According to r2SCAN, the CaSc$_{2}$O (10-14) surface in R-3m has a surface formation energy of 0.68 J m-2. According to the study of adsorption in HSE06 (starting from r2SCAN's structures), the HfTi$_{2}$C$_{3}$ (010) surface in Immm has an E$_{ad}$ of H using HSE06 of -0.87 eV. According to r2SCAN, the (110) surface of Ba2Al3Si in Pmm2 has a surface formation energy of 0.78 J m-2. According to r2SCAN+rVV10, SrZr$_{3}$N$_{4}$ in Pm-3m has a density of 6.62 g/cm^3, an E$_{compound}$ − E$_{competing}$ phases of 263 meV atom⁻¹, a cohesive energy of 6.47 eV per atom and a Fermi-level density of states of 0.22 per eV per atom. At the r2SCAN+rVV10 level, cubic Laves phase lanthanum dialuminide shows a density of 4.80 g/cm^3, an E$_{compound}$ − E$_{competing}$ phases of -73 meV atom⁻¹, a cohesive energy of 4.45 eV per atom and a Fermi-level density of states of 0.61 per eV per atom. Experiment gives LaAl2 (Fd-3m) a density of 4.74 g/cm³ (X-ray density). At the r2SCAN level, L10 NiPt shows a degree of elongation of the equilibrium particle shape of 1, a flatness of the Wulff construction of 1.03, an area-weighted mean surface energy from the Wulff construction of 1.86 J m-2, a nanoparticle formation energy (size 5 nm) of 0.069 eV per atom and a sphericity of the equilibrium crystal shape of 0.91. According to the study of adsorption in HSE06 (starting from r2SCAN's structures), the LaSc$_{2}$Cu$_{9}$ (0001) surface in R-3m has an adsorption energy E$_{ads}$ of COOH calculated with the HSE06 hybrid functional of -1.67 eV, an adsorption energy E$_{ads}$ of HCOO calculated with the HSE06 hybrid functional of -2.64 eV and a HSE06-calculated ΔΔE_ads(COOH − HCOO) of 0.969 eV. According to HSE06, Cd2SiS4 in I-4 has an average volume per atom of 23.6 Å^3/atom.